Computed values

At the HSE06+D3(BJ) level, InGa3Se4 in P3m1 shows a theoretical E_g of 1.38 eV.